Simulation summary

crystal  space group  method  remark  result
monoclinic InAsS3  C2/m  HSE06+D3(BJ)  doubtful  directional harmonic mean hole mass ⟨1/mh*⟩⁻¹ 0.598 m₀
tetragonal RbMg4P2As  P4/mmm  MVS  doubtful  directional harmonic mean hole mass ⟨1/mh*⟩⁻¹ 0.916 m₀
CdHgZn2Se4  P-42m  MS-B86bl  -  directional harmonic mean hole mass ⟨1/mh*⟩⁻¹ 0.147 m₀
I3F  Cmc21  PBEsol+D3(BJ)  -  directional harmonic mean hole mass ⟨1/mh*⟩⁻¹ 1.151 m₀
orthorhombic Zn4SSeTe2  Amm2  LDA  -  directional harmonic mean hole mass ⟨1/mh*⟩⁻¹ 0.204 m₀
rhombohedral KMg2BO3Br2  R32  r2SCAN+D3(BJ)  -  directional harmonic mean hole mass ⟨1/mh*⟩⁻¹ 2.275 m₀
tetragonal K2Rb2SSe  P4mm  AK13  doubtful  directional harmonic mean hole mass ⟨1/mh*⟩⁻¹ 4.055 m₀
Li4MgZn3As4  P-43m  PBEsol+D3(BJ)  -  directional harmonic mean hole mass ⟨1/mh*⟩⁻¹ 0.146 m₀
monoclinic Sr4Se2BrCl3  Cm  optB88-vdW  doubtful  directional harmonic mean hole mass ⟨1/mh*⟩⁻¹ 0.972 m₀
tetragonal LuHfTaO6  P42nm  TM  -  directional harmonic mean hole mass ⟨1/mh*⟩⁻¹ 2.875 m₀
tetragonal HgAg2SiTe4  I-42m  r2SCAN  doubtful: the gap is so narrow that the bands may be inverted  directional harmonic mean hole mass ⟨1/mh*⟩⁻¹ 0.094 m₀
monoclinic ScYO4  Cm  BLYP  doubtful  directional harmonic mean hole mass ⟨1/mh*⟩⁻¹ 2.166 m₀
trigonal Cs3FBr2  P-3m1  TASK  doubtful  directional harmonic mean hole mass ⟨1/mh*⟩⁻¹ 3.107 m₀
tetragonal CsKHgSe2  I-4m2  MS1  -  directional harmonic mean hole mass ⟨1/mh*⟩⁻¹ 0.333 m₀
rhombohedral CdZn4S2Te3  R3m  r2SCAN+SOC  -  directional harmonic mean hole mass ⟨1/mh*⟩⁻¹ 0.232 m₀
triclinic HgHCl  P1  SG4  -  directional harmonic mean hole mass ⟨1/mh*⟩⁻¹ 1.737 m₀
orthorhombic SrCaMgAsP  Cmc21  PBEsol  doubtful: two programs disagree under PBEsol  directional harmonic mean hole mass ⟨1/mh*⟩⁻¹ 0.328 m₀
orthorhombic ZrPb3O8  C222  HSE06  doubtful  directional harmonic mean hole mass ⟨1/mh*⟩⁻¹ 1.488 m₀
trigonal HfTi2GeC4  P3m1  TASK  -  directional harmonic mean hole mass ⟨1/mh*⟩⁻¹ 2.343 m₀
monoclinic Pb3Zn2SeSTe3  Cm  TASK  -  directional harmonic mean hole mass ⟨1/mh*⟩⁻¹ 0.584 m₀
cubic gallium antimonate (GaSbO4)  F-43m  HSE06  doubtful  directional harmonic mean hole mass ⟨1/mh*⟩⁻¹ 2.530 m₀
monoclinic In2AlPAs2  Cm  r2SCAN  -  directional harmonic mean hole mass ⟨1/mh*⟩⁻¹ 0.179 m₀
Li2InAlSe3S  Cm  r2SCAN  doubtful  directional harmonic mean hole mass ⟨1/mh*⟩⁻¹ 0.989 m₀
monoclinic Ag2HgSiSTe3  Cm  r2SCAN  -  directional harmonic mean hole mass ⟨1/mh*⟩⁻¹ 0.234 m₀
monoclinic Ca4SnGeP4  Cm  HSEsol  -  directional harmonic mean hole mass ⟨1/mh*⟩⁻¹ 0.327 m₀
monoclinic NaLiZnGeSe4  Pc  optB88-vdW  doubtful  directional harmonic mean hole mass ⟨1/mh*⟩⁻¹ 0.594 m₀
SrZnO2  P3121  HSE06  -  directional harmonic mean hole mass ⟨1/mh*⟩⁻¹ 2.492 m₀; modulus of rigidity (Hill average) 34.31 GPa; Young's modulus (Voigt–Reuss–Hill average) 92.40 GPa; elastic modulus C11 153.7 GPa; elastic modulus C12 90.94 GPa; elastic modulus C13 70.63 GPa
tetragonal YNbSe4  I41/a  PBEsol  doubtful  directional harmonic mean hole mass ⟨1/mh*⟩⁻¹ 0.684 m₀
trigonal NaScTe2  P-3m1  TASK  -  directional harmonic mean hole mass ⟨1/mh*⟩⁻¹ 0.336 m₀
monoclinic Mg2HgZnSeTe3  Cm  HISS  -  directional harmonic mean hole mass ⟨1/mh*⟩⁻¹ 0.307 m₀; energy relative to the composition-weighted average of Mg3ZnSeTe3 and Hg3ZnSeTe3 in their Cm forms 18.86 meV/atom
rhombohedral BeHgS2  R3m  PBEsol  -  directional harmonic mean hole mass ⟨1/mh*⟩⁻¹ 0.332 m₀; modulus of rigidity (Hill average) 28.71 GPa; Young's modulus (Voigt–Reuss–Hill average) 75.79 GPa; Poisson's ratio (Voigt–Reuss–Hill average) 0.320; isotropic aggregate VP 4.288 km/s
Mg4CdTe5  R3m  TM  -  directional harmonic mean hole mass ⟨1/mh*⟩⁻¹ 0.413 m₀